Computed values

At the LDA level, neutral Oᵢ in Pd5 Sr1 [#191] (periodic cell with 36 atoms) shows a largest shift of a host atom of 0.205 Å. At the r²SCAN+D4 level, In2GaAlO6 [Cm] shows an energy of formation of -2.20 eV per atom. At the vdW-DF-cx level, CaZn2Cu3 [Cmmm] (remark: doubtful) shows an energy of mixing from CaZn5 and CaCu5 in the P6/mmm structure of -31.59 meV/atom. At the SCAN level, the (11-20) surface of ScAlN2 [P-6m2] (7.0 Å film) (remark: doubtful: it includes the strain energy of another functional's geometry) shows a surface energy of 1.50 J/m². At the PBE+D3(BJ)+U level, O1 Zn1(110) surface [#216] (9.8 Å thin film) shows a theoretical band gap of 1.60 eV. In the lab, bulk O1 Zn1 (zinc blende, F-43m) shows a band gap of 3.27 eV. At the PET-OMat-S (machine-learned potential) level, Au2 Bi1 In1 Sb2(112̄0) surface [#160] (9.3 Å thin film) shows a surface energy of 0.35 J/m². According to rev-vdW-DF2, the (11-20) surface of AlBN2 [R3m] (7.1 Å film) has an electron affinity of 2.97 eV. At the HSE06 level, Li2 Mg1 O4 Zr1(100) surface [#119] (10.5 Å thin film) shows a theoretical band gap of 4.70 eV.